Ba4FeCoO6 (C2/m) was studied in HISS, where its longitudinal wave velocity of the polycrystalline aggregate equals 4.990 km/s, its aggregate shear-wave velocity V$_{S}$ equals 2.653 km/s and its Debye temperature from elastic constants equals 343.7 K.

cubic perovskite barium metasilicate was studied in rigid-ion Morse (force field), where its longitudinal wave velocity of the polycrystalline aggregate equals 6.947 km/s, its aggregate shear-wave velocity V$_{S}$ equals 3.508 km/s and its Debye temperature from elastic constants equals 521.1 K.

Ti$_{3}$WN$_{4}$ (No. 25) was studied in PBEsol, where its longitudinal wave velocity of the polycrystalline aggregate equals 8.398 km/s, its aggregate shear-wave velocity V$_{S}$ equals 5.048 km/s and its Debye temperature from elastic constants equals 782.2 K.

Ti2Ni2Pd (C2/m) was studied in PBEsol, where its longitudinal wave velocity of the polycrystalline aggregate equals 5.369 km/s, its aggregate shear-wave velocity V$_{S}$ equals 2.261 km/s and its Debye temperature from elastic constants equals 322.0 K.

Within PBEsol, Os$_{3}$TiZr$_{2}$ (No. 164) is found to have a longitudinal wave velocity of the polycrystalline aggregate of 5.312 km/s, an aggregate shear-wave velocity V$_{S}$ of 2.861 km/s and a Debye temperature from elastic constants of 375.5 K.

Within HSE06, Au$_{3}$Pt$_{2}$Ba (No. 65) is found to have a longitudinal wave velocity of the polycrystalline aggregate of 3.510 km/s, an aggregate shear-wave velocity V$_{S}$ of 1.829 km/s and a Debye temperature from elastic constants of 220.9 K.

Within PBEsol, ordered Si$_{0.75}$Ge$_{0.25}$C (No. 215) is found to have a longitudinal wave velocity of the polycrystalline aggregate of 10.62 km/s, an aggregate shear-wave velocity V$_{S}$ of 6.666 km/s and a Debye temperature from elastic constants of 991.2 K.

Within MACE-MPA-0 (machine-learned potential), ordered Ge$_{0.25}$Sn$_{0.5}$Si$_{0.25}$ (No. 8) is found to have a longitudinal wave velocity of the polycrystalline aggregate of 3.846 km/s, an aggregate shear-wave velocity V$_{S}$ of 1.792 km/s and a Debye temperature from elastic constants of 193.5 K.

BAl$_{3}$P$_{3}$Sb (No. 38) was studied in SOGGA, where its longitudinal wave velocity of the polycrystalline aggregate equals 6.909 km/s, its aggregate shear-wave velocity V$_{S}$ equals 3.892 km/s and its Debye temperature from elastic constants equals 476.9 K.

Within PBEsol, VNb$_{2}$S$_{3}$ (No. 155) is found to have a longitudinal wave velocity of the polycrystalline aggregate of 7.326 km/s, an aggregate shear-wave velocity V$_{S}$ of 4.196 km/s and a Debye temperature from elastic constants of 569.9 K.

Within PET-OMAD-S (machine-learned potential), GaBAl$_{4}$N$_{6}$ (No. 8) is found to have a longitudinal wave velocity of the polycrystalline aggregate of 9.987 km/s, an aggregate shear-wave velocity V$_{S}$ of 5.780 km/s and a Debye temperature from elastic constants of 893.4 K.

Within PBEsol, ordered Sc$_{3}$ZnAl$_{0.5}$In$_{1.5}$ (No. 107) is found to have a longitudinal wave velocity of the polycrystalline aggregate of 5.008 km/s, an aggregate shear-wave velocity V$_{S}$ of 2.802 km/s and a Debye temperature from elastic constants of 342.5 K.

ordered K$_{1.5}$Na$_{0.5}$CuAs (No. 6) was studied in PBEsol, where its longitudinal wave velocity of the polycrystalline aggregate equals 3.367 km/s, its aggregate shear-wave velocity V$_{S}$ equals 1.814 km/s and its Debye temperature from elastic constants equals 204.7 K.

PtCr$_{5}$ (No. 65) was studied in PBEsol (remark: doubtful), where its longitudinal wave velocity of the polycrystalline aggregate equals 5.753 km/s, its aggregate shear-wave velocity V$_{S}$ equals 3.151 km/s and its Debye temperature from elastic constants equals 453.8 K.

CuPd$_{2}$Mg (No. 225) was studied in MACE-MPA-0 (machine-learned potential), where its longitudinal wave velocity of the polycrystalline aggregate equals 4.358 km/s, its aggregate shear-wave velocity V$_{S}$ equals 2.000 km/s and its Debye temperature from elastic constants equals 273.7 K.

In$_{3}$TlBa$_{4}$Sb$_{4}$ (No. 8) was studied in PBEsol, where its longitudinal wave velocity of the polycrystalline aggregate equals 3.097 km/s, its aggregate shear-wave velocity V$_{S}$ equals 1.761 km/s and its Debye temperature from elastic constants equals 175.7 K.